With r²SCAN, we obtain for KMg3ZnPAs2 (Pmm2) a min. optical phonon freq. at Γ (imag. as negative) of 10.61 1/cm, an ε<sub>∞</sub> (isotropic average) of 7.094 and a long-wavelength refractive index n<sub>∞</sub> averaged over polarisation directions of 2.663.